DFT results

NaLaP2S6 (space group P-31c)
functional: PBEsol, at the ground state's structure
Ce(III) 5d level depth below E_C (est.): 0.37 eV